At the r²SCAN+rVV10 level, the etch step (*Si)2(*SiH)CF + HF(g) → (*Si)(*SiH)CHF + *SiF (HF breaking the C-Si back bond; C in place of the reacting Si atom) on dimerized Si(100)-(2×1) with one terminal Si-H bond per dimer atom (1.18 nm² surface cell) shows a vibrational zero-point correction to ΔE‡ with respect to the pre-reaction adsorption complex of -0.12 eV, a ZPE correction to the transition-state energy relative to the separated reactants of -0.05 eV, a ΔZPE_ads (before reaction) of 0.07 eV and a zero-point vibrational energy (ZPVE) contribution to the reaction energy from isolated reactants to product of 0.14 eV.